First-principles data

Formula & Symmetry & Case & Method & Remark & Result \\
\hline
Al$_{4}$Co$_{2}$CuRu & P4/mmm & neutral vacancy on the Ru sublattice, 32-atom simulation cell & hybrid DFT (HSE06) & - & electronic density of states near the Fermi level (within about 0.4 eV) 0.286 states/eV per atom \\
Al$_{8}$La$_{3}$Sr & P3m1 & Ga at the Al position (site 1 of 4), 1 of 24 replaced & SCAN+rVV10 & - & electronic density of states near the Fermi level (within about 0.4 eV) 0.576 states/eV per atom \\
zeta′-Au$_{5}$Sn & - & Pd at the Sn position, 1 of 4 replaced & SOGGA11 & doubtful & electronic density of states near the Fermi level (within about 0.4 eV) 0.365 states/eV per atom \\
Ti3Sn & Pm-3n & - & hybrid DFT (HSE06) & - & electronic density of states near the Fermi level (within about 0.4 eV) 1.181 states/eV per atom \\
CoNbP & P31m & neutral vacancy on the P sublattice (9-fold site), 27-atom simulation cell & HSEsol & - & electronic density of states near the Fermi level (within about 0.4 eV) 0.364 states/eV per atom \\
Ag$_{3}$Al$_{4}$AuSr$_{2}$ & P$\bar{4}$m2 & - & r2SCAN+SOC & - & electronic density of states near the Fermi level (within about 0.4 eV) 0.458 states/eV per atom \\
CO$_{5}$Ti$_{4}$ & P$\bar{1}$ & Mn at the Ti position (next to 1 C and 5 O), 1 of 12 replaced & DFT (r2SCAN) & - & electronic density of states near the Fermi level (within about 0.4 eV) 0.329 states/eV per atom; spin polarization near the Fermi level -2.42 %; total spin moment m$_{s}$ of the cell 4.819 μ_B; largest atomic spin magnetic moment 4.054 μ_B \\
AuIn$_{4}$IrSr$_{2}$ & Amm2 & neutral vacancy on the In sublattice (12-fold site), 32-atom simulation cell & DFT (r2SCAN) & - & electronic density of states near the Fermi level (within about 0.4 eV) 0.477 states/eV per atom \\